First-principles data

We ran TASK on substitutional C on an O site near the amorphous HfO2/amorphous InGaZnO4 interface (1.0 Å into the amorphous InGaZnO4 from interface 2) (remark: one site in one model; one charge is only metastable; the glass itself may hold the carrier; the same calculation in HSE06 missed its lab check) and found that its ε(+4/-2) − E_VBM, a-InGaZnO4 is 2.59 eV and its ε(-1/-2) − E_VBM, a-InGaZnO4 is 2.49 eV.
We ran r2SCAN+rVV10 on initially clean a-InGaZnO4 with substitutional S_O at an areal density of 7.7 nm⁻² (1.16 nm² cell) (remark: a rebuilt layer, which a real surface needn't reach; one patch of a glass that a learned potential made; the slab may be too thin) and found that its change in the vacuum level from the unmodified surface, with potentials aligned deep in the slab is 0.55 eV.
When an O atom (bonded to 3 In and 1 Zn; 2.94 Å from the defect) at an O vacancy (charge 0; the missing O was bonded to 2 In and 2 Zn; nearest metals In at 1.7 Å, In at 2.0 Å, Zn at 2.1 Å, Zn at 2.5 Å and In at 3.6 Å) in a-InZnO (In:Zn = 1:1) is calculated with HSE06 on r2SCAN geometries (remark: such values missed their lab check; a learned potential made the glass), the ¹⁷O quadrupolar coupling constant C_Q is -2.64 MHz.
When Ru(CH2CHCH2)2 + HCl → RuH(CH2CHCH2)2Cl (gas phase, oxidative addition) is calculated with ωB97X-D3(BJ), the net charge on the Ru atom in reactant 1 by Hirshfeld partitioning is 0.36 e, the length of the reacting Cl–H bond in the second reactant is 1.28 Å, the Mayer bond order of the reacting Cl-H bond in the second reactant is 0.99 and the Hirshfeld charge of the chlorine atom in the second reactant is -0.13 e.
We ran r2SCAN+rVV10 on rev-vdW-DF2 geometries on an ordered monolayer of the alcohol C8H18O (R-OH → RO* + H*, R = octyl, H* on a surface anion) on pristine (-111) facet of monoclinic-phase ZrO2 (remark: this kind of calculation missed its lab check; at one density or more, protons moved, so the layer isn't quite the equation's product) and found that its energetically most favourable coverage on a per-molecule basis, of 2.25 and 4.51 is 2.25 molecules/nm².
We ran DD-PBE0 on HSE06 geometries on the complex formed by F at the O position and La at the Hf position in ordered Hf0.5Zr0.5O2 (space group #7) (polar orthorhombic phase, Hf and Zr in alternate (001) planes, charge +1, spin 1/2, on the O site with 1 Hf and 2 Zr at a mean 2.11 Å, about C1 symmetry, nucleus: Zr with 7 O at 2.02 to 2.29 Å, 4.02 Å from the atom with the most spin) (remark: a lower, rearranged state exists; the isotropic part lacks core polarization) and found that its anisotropic component (A∥ − A_iso)/2 of the ⁹¹Zr hyperfine tensor is -5.61 MHz.
We ran DD-PBE0 on amorphous tin zinc oxide (Sn:Zn = 1:2 in atomic ratio) with interstitial hydrogen (154-atom sample no. 6) (remark: a learned potential made the glass; the activation energy is too high, to judge by measurements on In-Ga-Zn oxides) and found that its minimax barrier for long-range diffusion starting at the lowest-energy site, charge state +1 is 1.34 eV.
When Ru(C5H5)2/GaSb(110) (clean surface) (coverage 0.63 per nm², intact) is calculated with r2SCAN+rVV10, the minimum non-bonding separation of adsorbate C from surface Ga is 2.75 Å, the largest adsorption-induced change in Ru-C bond length is -0.014 Å and the largest adsorption-induced change in C-C bond length is 0.011 Å.